[r2SCAN+rVV10] SiH2Cl2 on mono-Br-terminated Si(100)-(2×1), both dimer atoms carrying one Br each, undissociated, 0.85 molecules/nm²: shortest non-bonded adsorbate Cl to surface Br distance = 3.71 angstrom, largest Δd(Si-Cl) on adsorption = 0.007 angstrom, largest Δd(Si-H) on adsorption = -0.001 angstrom